H-terminated Si(100)-(2×1) (one H per dimer atom), etch step (*Si)2(*SiH)SiH + HCl(g) → (*Si)2SiHCl + *SiH2 (HCl breaking the Si-Si dimer bond; biaxially strained by -2%), cell area 1.14 nm²
functional: transition-state theory on HSE06-D3(BJ)//r2SCAN+rVV10
remark: r2SCAN+rVV10 missed its lab check on barriers
log₁₀[r(1 Torr, 25 °C)/s⁻¹] for reaction from the gas phase (r per free site): -18.4
log₁₀[r(1 Torr, 250 °C)/s⁻¹] for reaction from the gas phase (r per free site): -9.1
log₁₀[r(1 Torr, 600 °C)/s⁻¹] for reaction from the gas phase (r per free site): -4.1
log₁₀[k(25 °C)/s⁻¹] for reaction from the adsorbed complex: -12.3
log₁₀[k(250 °C)/s⁻¹] for reaction from the adsorbed complex: -2.1